Task: estimate the r2SCAN result for YMn4Au3 (P4/mmm).
Answer: volume 17.5 A^3/atom